According to SevenNet-l3i5 (machine-learned potential), Ce2Co2SiGeH2 [P4mm] has a volume per atom of 14.7 Å3/atom.

At the mBJ level, Tl$_3$TeO$_3$F$_3$ [R3, #146] shows an energy at which optical absorption first reaches 10 per micrometre of 3.817 eV, a reflectance (589 nm) of 9.942 %, a real refractive index (589 nm) of 1.921, an optical constant k at λ = 589 nm of 0.000, a real refractive index (193 nm) of 2.061 and an optical constant k at λ = 193 nm of 0.749.

At the r2SCAN meta-GGA level, TiPtS$_4$ [I4$_1$md, #109] shows a density of states within about 0.4 eV of the Fermi energy of 0.450 states/eV per atom.

According to DFT (PBEsol), TiZrCN [R3m] has a volume per atom of 10.9 Å3/atom.

According to PET-OMat-S (machine-learned potential), TiFeNiGa [F$\bar{4}$3m, #216] (remark: not the ground state) has a bulk modulus of 168 GPa.

At the rVV10 level, Hg2SnSiP4 [Aem2] shows a volume per atom of 24.5 Å3/atom.

At the MS2 level, MgCu$_2$SiSSe$_3$ [Cm, #8] (-0.8% biaxial strain in the (001) plane) shows an electron effective mass m* of 0.18 mₑ.

According to DFT (PBEsol), ordered Ba$_{0.5}$Ca$_{0.5}$TiO$_3$ [Amm2, #38] (+1.5% biaxial strain in the (010) plane) has an electron effective mass m* of 0.74 mₑ.

At the AK13 level, chalcopyrite cadmium tin phosphide shows an electron effective mass m* of 0.15 mₑ. Experiment gives it an electron mass of 0.035 m_e (density-of-states).

At the HSE06+D3(BJ) level, C$_6$Cl$_2$N$_2$S$_4$ [P2$_1$/c, #14] shows a computed direct band gap of 1.442 eV.

At the DFT (PBEsol) level, cubic CsCdCl3 [Pm-3m] (remark: without LO-TO splitting) shows a top zone-centre optical mode of 236 cm-1.

According to r2SCAN meta-GGA, Pb2Pd3O5 [Cmmm] (at 15 GPa) (remark: doubtful) has a cell length b of 20.25 Å, a lattice constant c of 3.182 Å and an average distance from the Pb site to its 8 nearest neighbors of 2.583 Å.

At the TM level, Ge2Si2C [Imm2] (-3.6% biaxial strain in the (100) plane) shows a density of states within about 0.2 eV of the Fermi energy of 0.077 states/eV per atom.

According to MACE-MPA-0 (machine-learned potential), SrTlO$_6$I [P312, #149] has a volume per atom of 16.2 Å3/atom.

According to SOGGA, stannite-type Cu$_2$CdGeTe$_4$ (-1.2% biaxial strain in the (001) plane) has a volume per atom of 27.4 Å3/atom.

At the DFT (PBEsol) level, CsMg$_3$CdSb$_3$ [Pmm2, #25] (remark: without LO-TO splitting) shows a top zone-centre optical mode of 261 cm-1.